Calculated properties

The reaction O-H* + Hf(MeCp)2Me(OMe) → O-Hf(MeCp)2(OMe)* + CH4 (Hf(MeCp)2Me(OMe) = methoxo(methyl)bis(methylcyclopentadienyl)hafnium) at a full inhibitor layer of (dimethylamino)trimethylsilane (bound by SiMe3(NMe2) + H* → SiC3H9* + C2H7N; 2.8 per nm²), less one molecule per cell, on amorphous SiO2 with 4.1 OH/nm² (1.45 nm² of surface per supercell) was studied in ωB97M-V//r²SCAN+rVV10 (remark: not checked against measurements; one patch of a glass that a learned potential made; the slab has a lower form), where its apparent activation energy relative to the separated reactants equals 0.26 eV, its activation barrier from the adsorbed state equals 1.39 eV, its shift of the transition-state energy by the inhibitor, inhibited less uninhibited surface, each at its best site equals 0.87 eV, its reaction energy to the adsorbed products, relative to the separated reactants equals -2.07 eV and its ΔE_rxn (separated reactants → separated products) equals -1.92 eV.